{"formula": "CdCeH7Sc", "sg": "P4/nmm", "xc": "r2SCAN+rVV10", "mean atomic volume [A^3/atom]": 9.3}
{"formula": "AlMgN3Sr2", "sg": "P21", "xc": "r²SCAN", "mean atomic volume [A^3/atom]": 14.9}